Simulation summary

According to r2SCAN, ullmannite-type BiIrS has an ion-clamped dielectric constant (r²SCAN) of 19.35. According to r2SCAN, a (150)-oriented Ac<sub>2</sub>SnO surface [No. 63] has a work function Φ of 2.7 eV. According to PBEsol, a (100)-oriented AcRhSi<sub>3</sub> surface [No. 107] has a work function Φ of 3.8 eV. According to r2SCAN+rVV10, Be<sub>5</sub>Sb<sub>2</sub>Te<sub>4</sub> [No. 20] has a heat of formation of -0.3 eV/atom. At the r2SCAN+rVV10 level, wurtzite beryllium sulphide shows a mean atomic volume of 14 Å³ per atom. According to PBEsol, Ni<sub>3</sub>GeN [No. 63] has a density of 8.39 g/cm3, a formation energy with respect to competing phases of 224 meV per atom and an electronic density of states at the Fermi level N(E<sub>F</sub>) of 0.81 per eV per atom. According to r2SCAN, vanadium dioxide [No. 102] has an area-weighted mean surface energy from the Wulff construction of 0.52 J m⁻², a proportion of the equilibrium particle surface occupied by the dominant facet type of 80 %, a Wulff shape flatness of 1, an elongation of the equilibrium morphology of 2.86, an equilibrium crystal shape (ECS) sphericity Ψ of 0.76 and an E<sub>f</sub> of a 5 nm nanoparticle of -2.579 eV/atom. At the r2SCAN level, W<sub>2</sub>CoIr<sub>3</sub> [No. 11] shows a density of 19.69 g/cm3, a formation energy with respect to competing phases of 52 meV per atom and an electronic density of states at the Fermi level N(E<sub>F</sub>) of 0.48 per eV per atom.